First-principles data

crystal & symmetry & method & result \\
\hline
RbBrF$_{2}$ & R$\bar{3}$m & DFT-r2SCAN & hole mass (harmonic mean over directions) 2.844 m_e \\
MgCd5 & P-62m & DFT-HSE06 & calculated band gap 0.00 eV \\